Zr3AgZn2 [P4/mmm], Hf substituting for Zr (13-fold site), 1 in 12 | DFT-PBEsol | ⟨dNN⟩ (dopant site, 13-fold coordination): 3.023 Å | volumetric strain based on volume per atom: -0.280 %
SrMg2Pd [Cmcm], Ca substituting for Sr, 1 in 8 | DFT (r2SCAN) | ⟨dNN⟩ (dopant site, 13-fold coordination): 3.469 Å | volumetric strain based on volume per atom: -1.172 %